Computed values

- 9R-SiC [R3m], (11-20) surface, against: water: band alignment (HSE06, as a correction to r²SCAN+rVV10) band-edge margin for hydrogen production at pH 7 with the HSE06 hybrid functional 0.83 eV, OER driving force of photogenerated holes at pH 7 from HSE06 1.14 eV, lesser of the H₂ and O₂ evolution margins in neutral water at the lowest-energy facet with the HSE06 hybrid functional 0.83 eV